crystal & symmetry & system & method & remark & energy of substitution [eV] \\
\hline
rhombohedral AlInS3 & R32, #155 & germanium substituting for indium, 1 of 6 replaced & DFT (PBE) & - & 1.2 \\
rhombohedral C5Si4Ti & R3m, #160 & phosphorus substituting for carbon (site 2 of 5), 1 of 20 replaced & SevenNet-0 (machine-learned potential) & - & 1.3 \\
rhombohedral Al2O3 & R-3, #148 & zinc substituting for aluminum (site 1 of 3), 1 of 16 replaced & DFT (PBE) & doubtful: it includes the strain energy of another functional's geometry & 6.1 \\
Mo4S2Se5Te & P3m1 & Cl substituting for S (site 1 of 2), 1 in 6 & r2SCAN+D3(BJ) & - & 1.0 \\
monoclinic Hf2O8TiV & Pm, #6 & tantalum substituting for hafnium (site 1 of 2), 1 of 4 replaced & DFT (PBE) & doubtful & 2.0 \\
trigonal Ge3Si2Sn & P3m1, #156 & indium substituting for silicon (site 2 of 2), 1 of 8 replaced & PET-MAD-S 1.6 (machine-learned potential) & - & 0.1 \\
monoclinic ordered ZnS0.8Se0.2 & Cm, #8 & aluminum substituting for zinc (site 4 of 5), 1 of 15 replaced & DFT (PBEsol) & - & 1.1 \\
trigonal ordered InSb0.75As0.25 & P3m1, #156 & tin substituting for indium (site 4 of 4), 1 of 16 replaced & PET-OMat-S (machine-learned potential) & - & 0.3 \\
cubic Ca2LiTl & Fm-3m, #225 & magnesium substituting for thallium, 1 of 8 replaced & r2SCAN meta-GGA & doubtful: it includes the strain energy of another functional's geometry & 1.4 \\
monoclinic ordered Ga0.25Al0.75N & Pm, #6 & cadmium substituting for aluminum (site 1 of 3), 1 of 12 replaced & r2SCAN meta-GGA & - & 6.1 \\
phenacite-type Ge3N4 & - & silicon substituting for germanium, 1 of 12 replaced & DFT (PBEsol) & - & -2.4 \\
A15 AuTi3 & - & platinum substituting for gold, 1 of 8 replaced & r2SCAN meta-GGA & - & -1.2 \\
trigonal Si2Sn & P-3m1, #164 & boron substituting for silicon (next to 1 Si and 3 Sn), 1 of 16 replaced & revPBE & doubtful & 0.6 \\
rhombohedral CdS3Sn & R-3, #148 & bismuth substituting for cadmium, 1 of 6 replaced & PBE+rVV10L & doubtful: it includes the strain energy of another functional's geometry & 0.8 \\
rhombohedral AgZr & R-3m, #166 & hafnium substituting for zirconium, 1 of 16 replaced & PET-OMAD-S (machine-learned potential) & - & 0.1 \\
orthorhombic BaGeHgSe4 & Ama2, #40 & boron substituting for germanium, 1 of 4 replaced & PBE+D3(BJ) & doubtful: it includes the strain energy of another functional's geometry & 1.4 \\
tetragonal CdCl2 & P-4m2, #115 & copper substituting for cadmium, 1 of 8 replaced & r2SCAN+D3(BJ) & - & 2.2 \\
L10 PdZn & - & indium substituting for palladium, 1 of 16 replaced & DFT (PBE) & - & 1.8 \\
hexagonal MoS4Ta & P-6m2, #187 & arsenic substituting for sulfur (next to 3 Ta), 1 of 16 replaced & optB86b-vdW & doubtful: it includes the strain energy of another functional's geometry & 2.4 \\
rhombohedral Ga4PbSi & R3m, #160 & cadmium substituting for lead, 1 of 4 replaced & PET-OMAD-S (machine-learned potential) & - & -0.1 \\
trigonal ordered In0.5Al0.5N & P3m1, #156 & carbon substituting for nitrogen (next to 3 Al and 1 In), 1 of 18 replaced & r2SCAN meta-GGA & - & 4.0 \\
tetragonal AgAs2CuMg2 & P-4m2, #115 & phosphorus substituting for arsenic, 1 of 8 replaced & PET-OMat-S (machine-learned potential) & - & 0.0 \\
CsCl-type RuSi & Pm-3m & As substituting for Si, 1 in 16 & rSCAN & doubtful: it includes the strain energy of another functional's geometry & 1.6 \\
trigonal ordered Sn0.5Si0.5C & P3m1, #156 & tantalum substituting for tin (site 2 of 3), 1 of 9 replaced & DFT (PBE) & - & -0.4 \\